DFT results

bare ruthenium(0001) versus amorphous Ta2O5, OH coverage 4.7 nm⁻², initial uptake of tricarbonyl(trimethylenemethane)ruthenium after the inhibitor trimethoxy(propyl)silane (100 Pa; a full layer wherever it stays), precursor partial pressure 10 Pa; transition-state theory on optB88-vdW//r2SCAN+rVV10 (no better than guessing on published processes) (remark: r2SCAN+rVV10 missed its lab check on sticking probabilities; first steps on ideal surfaces, not a film's selectivity; one patch of a glass that a learned potential made; the limits are for a further step that takes 1 s or no time; the slab has a lower form; this approach missed its lab check on selectivity; uptake on Ru(0001) may be too high; uptake on Ta2O5 may be too high); log10 uptake-rate ratio, Ru(0001) over Ta2O5, at 250 °C (lower bound) 3.1; upper limit of log10(R_Ru(0001)/R_Ta2O5) for uptake at 250 °C 4.5